First-principles data

CdLa2BaO5 (space group I4/mcm, No. 140) was studied in r2SCAN meta-GGA, where its average volume per atom equals 16.4 Å³ per atom. Cr2PdBaO8 (space group P-3, No. 147) was studied in r2SCAN meta-GGA, where its average volume per atom equals 14.9 Å³ per atom. Within r2SCAN meta-GGA, PdCoGe4 (space group R-3m, No. 166) is found to have an average volume per atom of 16.3 Å³ per atom. Within r2SCAN+rVV10, CdMgSe2 (space group Cm, No. 8) is found to have an average volume per atom of 27.2 Å³ per atom.